Simulation summary

## the reaction CCHCH(O)CCC* → CCCCHO* + CHC* on Mo(110)
RPBE//rev-vdW-DF2 results
remark: not checked against measurements
reaction energy (each species adsorbed separately): -1.08 eV

## Si(001)-(2×1)-H surface with the in-plane lattice strained +3.0% from its unstrained value, reaction SiH2(g) + H* → SiH3* (insertion in a surface bond) at a surface Si atom, 2.51 nm² cell
ωB97M-V//r2SCAN+rVV10 results
remark: not checked against measurements; a structure isn't fully relaxed
reaction energy (from the separated reactants to the product): -2.68 eV